Computed values

Q: What does DFT (r2SCAN) give for Nb2Ru2In (space group Cmcm)?
A: The ρλ figure of merit along the worst transport axis is 87.9 ×10⁻¹⁶ Ω m².

Q: What does DFT (r2SCAN) give for orthorhombic Au1 Ca2 Pt2 (space group Immm)?
A: The ρλ figure of merit along the worst transport axis is 29.8 ×10⁻¹⁶ Ω m².

Q: What does r²SCAN+rVV10 give for monoclinic As1 La6 S2 Sb3 (space group C2/m)?
A: The ρλ figure of merit along the worst transport axis is 29.2 ×10⁻¹⁶ Ω m².

Q: What does DFT (r2SCAN) give for orthorhombic Ba1 Mg1 Sn2 (space group Pnma)?
A: The ρλ figure of merit along the worst transport axis is 284 ×10⁻¹⁶ Ω m².

Task: estimate the DFT (r2SCAN) result for CsRh2As2 (space group I4/mmm).
Answer: ρλ figure of merit along the worst transport axis 160 ×10⁻¹⁶ Ω m²

Task: estimate the DFT (r2SCAN) result for orthorhombic Ag2 Nb3 Se6 Te1 (space group Amm2).
Answer: ρλ figure of merit along the worst transport axis 91.2 ×10⁻¹⁶ Ω m²

Q: What does DFT (r2SCAN) give for monoclinic S5 Sc6 Se1 (space group C2/m)?
A: The ρλ figure of merit along the worst transport axis is 21.8 ×10⁻¹⁶ Ω m².

Q: What does DFT (r2SCAN) give for trigonal Ba6 Pt2 Zn1 (space group P3̄1m)?
A: The ρλ figure of merit along the worst transport axis is 67.0 ×10⁻¹⁶ Ω m² and the current spin polarization is -13 %.